When Sc2CF2 (space group R-3m) is calculated with HSE06+D3, the calculated band gap is 1.91 eV.

We ran mBEEF on RhAlI6 (space group C2) and found that its calculated band gap is 1.81 eV.

When Ge2SnN4 (space group R3m) is calculated with DFT-r2SCAN, the calculated band gap is 1.44 eV.

We ran DFT-HSE06 on CaIrSn (space group P4/nmm) (at 1.5 GPa) and found that its calculated band gap is 0.00 eV.

When PtNa2Br6 (space group R-3) is calculated with HSE06+D3(BJ), the calculated band gap is 2.63 eV.

When Zn2CdMgO4 (space group Pmm2) is calculated with DFT (LDA), the calculated band gap is 0.72 eV.

We ran DFT-HSE06 on Al3InP4 (space group I4/mmm) (on the lattice of InAl3As4) and found that its calculated band gap is 0.00 eV.

When Pb2Mg2SSe3 (space group P3m1) is calculated with DFT-HSE06, the calculated band gap is 1.64 eV.

When TeSe2 (space group C2) is calculated with HSE06+D3, the calculated band gap is 1.59 eV.

When WTa3N4 (space group P-6m2) is calculated with SCAN, the calculated band gap is 0.00 eV.

When Mo3WS6Te2 (space group P3m1) is calculated with DFT-HSE06, the calculated band gap is 0.79 eV.

We ran revTPSS on Al6P3AsSb2 (space group P3m1) and found that its calculated band gap is 0.30 eV.

We ran DFT-HSE06 on CSi3 (space group P-6m2) and found that its calculated band gap is 0.00 eV.

We ran DFT-r2SCAN on Bi2S2Se (space group Pnnm) and found that its calculated band gap is 1.05 eV.

We ran DFT-PBEsol on YLi2RbCl6 (space group R-3) (+3.6% shear strain between [0001] and [1-100]) and found that its calculated band gap is 5.16 eV.

When B5N3PAs (space group Imm2) is calculated with GFN1-xTB (tight binding), the calculated band gap is 1.82 eV.

When MoTaN (space group P4/nmm) is calculated with DFT-r2SCAN, the calculated band gap is 0.00 eV.

We ran DFT-HSE06 on ZnSnO2 (space group P6_3mc) and found that its calculated band gap is 1.59 eV.

When Ba6Se3TeS2 (space group C2/m) (-3% biaxial strain in the (001) plane, other dimensions held) is calculated with DFT-HSE06, the calculated band gap is 2.47 eV.

When ZrMgN2 (space group I4_1/amd) (-1% biaxial strain in the (001) plane) is calculated with AM05, the calculated band gap is 0.50 eV.

We ran DFT-HSE06 on AlCu5Ag2 (space group I4/mmm) and found that its calculated band gap is 0.00 eV.

When Ga4AsBi3 (space group I-42m) (on the lattice of Ga4AsSb3) is calculated with DFT-PBEsol, the calculated band gap is 0.00 eV.

When C2HgN2S2 (space group C2/m) (at 2 GPa) is calculated with HSE06+D3, the calculated band gap is 3.44 eV.

We ran GW (G0W0@r2SCAN) on Ga3Al2As5 (space group Imm2) and found that its calculated band gap is 1.95 eV. As measured, Al0.40Ga0.60As (alloy, F-43m) has a band gap of 1.92 eV (film, 296 K, band-edge photoluminescence peak energy, composition by AES).